Crystal, Symmetry, Case, Theory, Calculated direct band gap [eV], experiment
NaHF₂, R3̄m, at a pressure of 6 GPa, DFT-PBEsol, 7.603, -
GeO₂, I4₁/amd, -, PW91, 2.674, "GeO2 (rutile, P42/mnm): optical gap 5.35 eV (direct-allowed transition)"